First-principles data

When Ti4Nb2In3N3 (C2/c, No. 15) is calculated with DFT (r2SCAN), the density of states at the Fermi level is 0.50 per eV per atom.
We ran r²SCAN+rVV10 on Ba2Sb (I4/mmm, No. 139) and found that its density of states at the Fermi level is 0.45 per eV per atom.